At the rev-vdW-DF2 level, an ordered monolayer of the thiol C7H8S (R-SH → RS* + H*, R = benzyl, H* on a surface anion) on bare wurtzite ZnO(10-10) (2.98 molecules per nm², 1 per cell) (remark: this kind of calculation missed its lab check; such tilts were far too large) shows a chain tilt angle from the surface normal of 57 °. At the rev-vdW-DF2 level, an ordered monolayer of the alkene C12H7F17 (Si-H* + R-CH=CH2 → Si-CH2CH2R*, R = 1H,1H,2H,2H-perfluorodecyl) on H-capped Si(110) (every first-layer Si bearing a single H) (grafting density 2.39 molecules/nm², 1 per simulation cell) (remark: this kind of calculation missed its lab check; such tilts were far too large) shows a chain tilt angle from the surface normal of 55 °.